First-principles data

| Formula | Space group | Case | Method | Remark | Result |
|---|---|---|---|---|---|
| VMn5Ga4 | P4/mmm | (110) face, 8.0 Å thick film | PET-OMat-S (machine-learned potential) | - | surface energy γ 1.41 J m⁻² |
| YScAl2N4 | P2/m | Ti_Sc, 1 of 4 replaced | DFT-HSE06 | doubtful | total magnetic moment per cell 0.000 Bohr magnetons; maximum spin magnetic moment on a single atom 0.000 Bohr magnetons |
| Mg2Sc3Ag | P4/mmm | neutral H interstitial, 24-atom cell | DFT-PBEsol | - | DOS near EF (about ±0.4 eV) 1.013 states/eV per atom |
| Sc6Sn2Si | P31m | Y_Sc (12-fold site), 1 of 18 replaced | PET-OMat-S (machine-learned potential) | - | energy of substitution 0.31 eV |
| In2GaAlSe6 | C2/c | (110) face, 8.7 Å thick film | DFT-r2SCAN | - | VBM depth below vacuum 6.08 eV |
| Cd2HgZn3Te6 | P31m | - | WC | - | direction-averaged hole mass mh (harmonic mean) 0.139 m_0 |
| HgCdSTe | R3m | N_S, 1 of 7 replaced | PBEsol+D3(BJ) | doubtful: it includes the strain energy of another functional's geometry | energy of substitution 2.80 eV |
| SrNi2Si2 | I4/mmm | - | DFT-r2SCAN | - | average volume per atom 16.7 Å^3/atom |
| Nb2VC2 | C2/m | (001) surface, 16.5 Å film | optB88-vdW | - | E_vac − EF 3.36 eV |
| BeP2 | P21/c | neutral Cu_i, 24-atom host supercell | DFT-r2SCAN | - | maximum atomic displacement in the host lattice 0.085 Å |
| V6IrAl | Pm-3 | neutral H interstitial, 32-atom cell, from the pure elements | DFT-r2SCAN | - | E_form -0.10 eV |
| BaAu2GeTe4 | I222 | (010) face, 15.9 Å thick film | optPBE-vdW | - | conduction band minimum below the vacuum level 4.84 eV |
| MnN | I4/mmm | Au substituting for Mn, 1 in 16 | DFT-PBEsol | - | DOS near EF (about ±0.4 eV) 0.514 states/eV per atom; near-EF spin polarization 9.45 %; total magnetic moment per cell 4.394 Bohr magnetons; maximum spin magnetic moment on a single atom 2.883 Bohr magnetons |
| V3SiC | Cmcm | (110) face, 11.5 Å thick film | DFT-HSE06 | - | E_vac − EF 3.62 eV |
| Mg4ScZn5 | P4/mmm | (110) face, 9.2 Å thick film | DFT-r2SCAN | - | average nearest-neighbor distance ⟨dNN⟩ 2.806 Å; distance between the top and bottom atomic planes of the slab 7.429 Å; minimum atomic pair distance r_min 2.795 Å |
| Nb3Cu | P4/nmm | neutral O interstitial, 32-atom cell | DFT-r2SCAN | - | maximum atomic displacement in the host lattice 0.300 Å |